First-principles data

With DFT (r2SCAN), we obtain for Mg₃Pt₃In in R-3m, #166 a nearest-neighbour bond length d(Mg–Pt) of 2.74 Å and a nearest-neighbour bond length d(Pt–In) of 2.74 Å.

Calculations on Ga(SO₄)(OH) in C2/c, #15 with DFT (r2SCAN) yield a nearest-neighbour bond length d(H–O) of 0.97 Å, a nearest-neighbour bond length d(S–O) of 1.47 Å and a nearest-neighbour bond length d(Ga–O) of 1.90 Å.

With DFT (r2SCAN), we obtain for CmPo₂O₅Br in I4/mmm, #139 a nearest-neighbour bond length d(Po–O) of 2.00 Å, a shortest Cm–O bond length of 2.61 Å and a nearest-neighbour bond length d(Po–Br) of 3.46 Å.

With r2SCAN+U, we obtain for YbMnSi2O7 in C2 a nearest-neighbour bond length d(Si–O) of 1.62 Å, a nearest-neighbour bond length d(Mn–O) of 1.91 Å and a nearest-neighbour bond length d(Yb–O) of 2.18 Å.

With r2SCAN+U, we obtain for CrNbO₄ in Pbcn, #60 a nearest-neighbour bond length d(Nb–O) of 1.91 Å and a nearest-neighbour bond length d(Cr–O) of 1.96 Å.

With DFT (r2SCAN), we obtain for La₃Pd₃Ge in Imm2, #44 a nearest-neighbour bond length d(Pd–Ge) of 2.49 Å, a first-neighbor distance r(Pd–Pd) of 2.76 Å, a nearest-neighbour bond length d(La–Pd) of 3.03 Å and a nearest-neighbour bond length d(La–Ge) of 3.07 Å.

Calculations on Tl₄SrBr₆ in R-3c, #167 with r2SCAN+rVV10 yield a nearest-neighbour bond length d(Sr–Br) of 2.99 Å and a nearest-neighbour bond length d(Tl–Br) of 3.30 Å.

With r2SCAN+U+rVV10, we obtain for FeIn₂Cl₈ in C2/m, #12 a nearest-neighbour bond length d(In–Cl) of 2.33 Å and a nearest-neighbour bond length d(Fe–Cl) of 2.48 Å.

With DFT (r2SCAN), we obtain for VO₂F in P1, #1 a nearest-neighbour bond length d(V–O) of 1.61 Å and a nearest-neighbour bond length d(V–F) of 1.83 Å.

With DFT (r2SCAN), we obtain for Li3PdF6 in R-3 a nearest-neighbour bond length d(Li–F) of 1.92 Å and a nearest-neighbour bond length d(Pd–F) of 1.92 Å.

With r2SCAN+U, we obtain for Mg₆ZnMnO₈ in P4/mmm, #123 a nearest-neighbour bond length d(Mg–O) of 2.06 Å, a nearest-neighbour bond length d(Mn–O) of 2.13 Å and a nearest-neighbour bond length d(Zn–O) of 2.13 Å.

Calculations on V2O3F3 in Cm with r2SCAN+U+rVV10 yield a nearest-neighbour bond length d(V–O) of 1.65 Å and a nearest-neighbour bond length d(V–F) of 1.89 Å.

With r2SCAN+rVV10, we obtain for C₇H₆O₄S in P2₁/c, #14 a nearest-neighbour bond length d(H–O) of 1.02 Å, a nearest-neighbour bond length d(C–H) of 1.08 Å, a nearest-neighbour bond length d(C–O) of 1.21 Å, a first-neighbor distance r(C–C) of 1.38 Å and a nearest-neighbour bond length d(C–S) of 1.71 Å.

With DFT (r2SCAN), we obtain for BaIn in Pmma a first-neighbor distance r(In–In) of 3.42 Å and a nearest-neighbour bond length d(Ba–In) of 3.60 Å.

With r2SCAN+rVV10, we obtain for Co2TaTe3 in P21/m a first-neighbor distance r(Co–Co) of 2.51 Å, a nearest-neighbour bond length d(Co–Te) of 2.55 Å and a nearest-neighbour bond length d(Co–Ta) of 2.60 Å.

Calculations on Bi2NiTeO8 in Cmmm with r2SCAN+U yield a nearest-neighbour bond length d(Te–O) of 1.94 Å, a nearest-neighbour bond length d(Ni–O) of 1.99 Å and a nearest-neighbour bond length d(Bi–O) of 2.15 Å.